Computed values

baddeleyite (zirconium dioxide), N atom occupying an O lattice site paired with a N atom occupying an O lattice site (N_O–N_O), charge +1, spin 1/2, on the O site with 3 Zr at a mean 2.09 Å and the O site with 3 Zr at a mean 2.09 Å, about C1 symmetry, nucleus: Zr with 6 O at 2.04 to 2.30 Å and 1 N at 2.22 Å, 3.07 Å from the atom with the most spin
functional: DFT-HSE06
remark: the isotropic part is numerically unsure by about 3 MHz; the isotropic part lacks core polarization
zirconium-91 principal hyperfine coupling (smallest in magnitude): -48.0 MHz
intermediate-magnitude principal value of the ⁹¹Zr hyperfine tensor: -49.6 MHz
⁹¹Zr principal hyperfine coupling constant of largest magnitude: -70.6 MHz

HfZrO4 [Pc], La on Zr's site next to interstitial H, polar orthorhombic phase, Hf and Zr in alternate (001) planes, charge +1, spin 1/2, about C1 symmetry, nucleus: Zr with 7 O at 2.02 to 2.27 Å, 2.12 Å from the atom with the most spin
functional: DFT-HSE06
remark: a lower, rearranged state exists; the isotropic part is numerically unsure by about 3 MHz; the isotropic part lacks core polarization
zirconium-91 principal hyperfine coupling (smallest in magnitude): 14.7 MHz
intermediate-magnitude principal value of the ⁹¹Zr hyperfine tensor: 16.6 MHz
⁹¹Zr principal hyperfine coupling constant of largest magnitude: 17.7 MHz